First-principles data

CrWMo2Pt8 (I4/mmm) by TPSS -> D(E) averaged from about 0.4 eV below to about 0.4 eV above E_F 0.751 states/eV per atom, spin polarization near the Fermi level 3.09 %, max. atomic spin moment m_s 1.423 Bohr magnetons
ordered HfTe0.5Se1.5 (Cm) by DFT-PBEsol -> D(E) averaged from about 0.4 eV below to about 0.4 eV above E_F 0.161 states/eV per atom
PbWO3 (Pm-3m) by MS0 -> D(E) averaged from about 0.4 eV below to about 0.4 eV above E_F 0.414 states/eV per atom
Al2Sn2SeS3 (Fmm2) by AM05 -> D(E) averaged from about 0.4 eV below to about 0.4 eV above E_F 0.282 states/eV per atom, AlSnS2–AlSnSe2 mixing energy (I4/mcm endmembers as reference) -0.457 meV per atom
PdAl (R-3m) by DFT-r2SCAN -> D(E) averaged from about 0.4 eV below to about 0.4 eV above E_F 0.303 states/eV per atom, ω_max(Γ) of the simulation cell 277.8 cm^-1
Pd9AlIn2 (Immm), under biaxial strain of +2.4% in the (001) plane by HSEsol -> D(E) averaged from about 0.4 eV below to about 0.4 eV above E_F 0.291 states/eV per atom, strain energy 8.810 meV per atom, average in-plane stress (tensile positive) 3.437 GPa
ZnPbAsSb (Cc) by DFT-r2SCAN -> D(E) averaged from about 0.4 eV below to about 0.4 eV above E_F 0.113 states/eV per atom
La4BiSbO4 (Cmmm) by vdW-DF-C09 -> D(E) averaged from about 0.4 eV below to about 0.4 eV above E_F 0.176 states/eV per atom, ω_max(Γ) of the simulation cell 531.6 cm^-1
Ca2CoPt3 (C2/m) by DFT-HSE06 -> D(E) averaged from about 0.4 eV below to about 0.4 eV above E_F 0.382 states/eV per atom, max. atomic spin moment m_s 2.074 Bohr magnetons
CaHf2Ir2 (Fmmm) by DFT-r2SCAN -> D(E) averaged from about 0.4 eV below to about 0.4 eV above E_F 0.587 states/eV per atom
In3SbSe2 (Fmmm) by TM -> D(E) averaged from about 0.4 eV below to about 0.4 eV above E_F 0.333 states/eV per atom
Pt10SiGe (P-1) by DFT-PBEsol (remark: doubtful: it relaxed to a cell whose proportions differ from the given one's by over 8%) -> D(E) averaged from about 0.4 eV below to about 0.4 eV above E_F 0.801 states/eV per atom, G_VRH 41.22 GPa, aggregate Young's modulus Y (VRH) 117.0 GPa, ω_max(Γ) of the simulation cell 376.9 cm^-1, Pt5Ge–Pt5Si mixing energy (C2/m endmembers as reference) 1.244 meV per atom, Poisson's ratio (Hill) 0.418
ordered MoSe1.75S0.25 (Cm), fixed Zr4Se7S cell by DFT (LDA) -> D(E) averaged from about 0.4 eV below to about 0.4 eV above E_F 0.908 states/eV per atom, spin polarization near the Fermi level 1.59 %, max. atomic spin moment m_s 0.154 Bohr magnetons
YTiSi (P4/nmm) by DFT-r2SCAN -> D(E) averaged from about 0.4 eV below to about 0.4 eV above E_F 0.947 states/eV per atom, ω_max(Γ) of the simulation cell 308.3 cm^-1
ScAuAg (P4/mmm) by HISS -> D(E) averaged from about 0.4 eV below to about 0.4 eV above E_F 0.274 states/eV per atom
Mg3La3AlGa2Si3 (C2) by DFT-r2SCAN -> D(E) averaged from about 0.4 eV below to about 0.4 eV above E_F 0.360 states/eV per atom